1. Al4SrBaS8 (No. 21), +2% biaxial strain parallel to (100): HSE06 longest Sr bond length in the first coordination shell 3.265 Å, relative change in the (100) interplanar spacing -0.608 %
2. SrP6 (Fddd), at 2 GPa: PBEsol longest Sr bond length in the first coordination shell 3.177 Å, volumetric strain -4.206 %
3. Sr2RuCuZn6 (C2/m), +1% biaxial strain in the (001) plane: r²SCAN longest Sr bond length in the first coordination shell 4.290 Å, relative change in the (001) interplanar spacing -1.198 %
4. SrCaIrPtSn4 (Amm2), -1% biaxial strain in the (001) plane: r²SCAN longest Sr bond length in the first coordination shell 3.662 Å, relative change in the (001) interplanar spacing 1.016 %
5. Sr3BaO3 (No. 44), +0.5% biaxial strain parallel to (001): HSE06 longest Sr bond length in the first coordination shell 2.471 Å
6. Zn2Ag3CuSr4 (No. 8), +2% biaxial strain parallel to (001): r²SCAN longest Sr bond length in the first coordination shell 4.076 Å, relative change in the (001) interplanar spacing -1.081 %
7. Sr5LaN4 (C2/m), -0.5% biaxial strain in the (100) plane: r²SCAN longest Sr bond length in the first coordination shell 2.782 Å
8. Ba3SrAu2O (C2/m), -0.5% uniaxial strain along [010]: r²SCAN longest Sr bond length in the first coordination shell 2.495 Å, average lateral strain 0.160 %